Calculated properties

| crystal | space group | system | functional | remark | result |
|---|---|---|---|---|---|
| Co3NiAs3S5 | R3 | Cr substituting for Co, 1 in 6 | HSE06 | - | density of states within about 0.4 eV of the Fermi level 0.255 states/eV per atom |
| Pb$_{2}$STe | - | 2D form | GGA-PBEsol | doubtful: it relaxed to a cell whose proportions differ from the given one's by over 8% | electron effective mass 0.18 m_e |
| NiIr$_{6}$Ru | P4/mmm | neutral point defect V$_{\mathrm{Ir}}$ (next to 8 Ir and 4 Ni), 32-atom cell | GGA-PBEsol | - | density of states within about 0.4 eV of the Fermi level 1.117 states/eV per atom |
| In$_{2}$SbBi | I-42d | (110) face, 9.4 Å film | HSE06 | - | ionization potential 4.61 eV |
| In2GaAlN4 | P-42m, No. 111 | point defect Al_In×, 32-atom supercell, referenced to the pure elements | TPSS | doubtful: it includes the strain energy of another functional's geometry | formation energy -3.22 eV |
| cubic perovskite SrFeO3 | Pm-3m | Hf substituting for Sr, 1 in 7 | r²SCAN | - | change in volume per atom 1.579 % |
| VPd9Zn2 | P4/mmm | neutral Pd vacancy (site 3 of 4), 48-atom cell, from the pure elements | r2SCAN+SOC | doubtful: it includes the strain energy of another functional's geometry | formation energy 1.35 eV |
| Al$_{3}$GaPAs$_{3}$ | P3m1 | neutral point defect V$_{\mathrm{Al}}$ (next to 4 As), 32-atom cell | r²SCAN | - | mean outward shift of the defect site's first shell of neighbours -0.043 Å; largest shift of a host atom 0.046 Å |